{"formula": "triclinic C18H16O5", "sg": "P-1, #2", "xc": "r2SCAN+rVV10 shifted to the HSE06 gap", "n (λ = 589 nm, E at 13° to c)": 1.60, "n (λ = 589 nm, E nearly ⊥ bc)": 1.88, "principal refractive index at 589 nm (16° from b)": 2.10}
{"formula": "tetragonal TiHg2Cd", "sg": "P4/mmm, #123", "xc": "DFT-r2SCAN", "mean Bader atomic volume of titanium [Å³]": 12.9, "mean Bader atomic volume of mercury [Å³]": 24.2, "mean Bader atomic volume of cadmium [Å³]": 19.2}
{"formula": "monoclinic Li2Mn(CO3)(PO4)", "sg": "P21/m, #11", "xc": "r2SCAN+U", "mean atoms-in-molecules (AIM) charge on Li [e]": 0.92, "mean atoms-in-molecules (AIM) charge on Mn [e]": 1.89, "mean atoms-in-molecules (AIM) charge on C [e]": 2.38, "mean atoms-in-molecules (AIM) charge on P [e]": 3.89, "mean atoms-in-molecules (AIM) charge on O [e]": -1.43}
{"formula": "orthorhombic CaMg2WN4", "sg": "Pmn21, #31", "xc": "DFT-r2SCAN", "mean atoms-in-molecules (AIM) charge on Ca [e]": 1.50, "mean atoms-in-molecules (AIM) charge on Mg [e]": 1.70, "mean atoms-in-molecules (AIM) charge on W [e]": 2.44, "mean atoms-in-molecules (AIM) charge on N [e]": -1.84}